1. cubic Rb2NaMgF6 (Fm-3m, No. 225): r2SCAN meta-GGA unscreened plasma frequency 1.02 eV, Fermi velocity vF (rms) 0.75 ×10⁵ m/s, bulk resistivity × electron mean free path 37.4 ×10⁻¹⁶ Ω m², transport spin polarization -100 %